First-principles data

Formula, Symmetry, System, Method, Remark, Result
IrAl, P3m1, on the lattice of NiAl, r2SCAN meta-GGA, -, electron-phonon resistivity at 300 K 13 μΩ cm
BSe, P-3m1, -, PBEsol0, -, calculated bandgap 3.2 eV
ordered CuIn0.5Al0.5S2, I-42m, -, GGA-PBEsol, -, average electron effective mass 0.13 mₑ
IrRh3Mg4, R-3m, -, HSEsol, -, calculated bandgap 0.0 eV
ordered Sc0.75Al0.25N, Cmmm, "-1.5% biaxial strain in (001), no Poisson relaxation", PET-OMat-S (machine-learned potential), -, ΔE vs. the undeformed cell 8.047 meV/atom; average in-plane stress (tensile positive) -8.147 GPa
OsPd5, Cmmm, -, r2SCAN meta-GGA, -, atomic volume 15 Å³/atom
Zn6ScMg2, P6/mmm, -, r2SCAN+D3(BJ)-ATM, -, atomic volume 16 Å³/atom
WNbS2Te2, P-6m2, at the lattice parameters of TiWS2Te2, rVV10, without LO-TO splitting, highest-frequency Γ mode without LO–TO splitting 352 cm^-1
Ag3PS4, I-42m, -, BEEF-vdW, doubtful, hole eff. mass (directional harmonic avg.) 0.837 mₑ
BiMgBaF, P4/nmm, -, PET-OMAD-S (machine-learned potential), without LO-TO splitting, highest-frequency Γ mode without LO–TO splitting 258 cm^-1
Cu4AuSb, F-43m, -, HSE06 hybrid DFT, -, atomic volume 15 Å³/atom
Hg5AuCu2, I4/mmm, -, r2SCAN meta-GGA, -, heat of formation 0.2 eV/atom